compound & system & theory & remark & trap energy E$_T$ − E$_V$ for the +1/0 transition, with respect to the a-Y$_2$O$_3$ valence band [eV] \\
\hline
near-interface oxygen vacancy in a-Y$_2$O$_3$/a-SiO$_2$ & interface 1, depth 3.7 Å into a-Y$_2$O$_3$, 3 yttrium neighbors & HISS & one site in one model; the same calculation in HSE06 missed its lab check & 4.53 \\